{"compound": "iridium platinum oxide IrPtO4", "space_group": "Cmmm", "system": "(100) facet, 6.4 Å film", "method": "DFT-PBE", "E_vac − EF [eV]": 6.82}
{"compound": "rhombohedral antimony", "space_group": "R-3m", "system": "neutral H_{i}, 32-atom cell, from the pure elements", "method": "MACE-MPA-0 (machine-learned potential)", "remark": "doubtful: it relaxed to a cell whose proportions differ from the given one's by over 8%", "E_f [eV]": 0.73}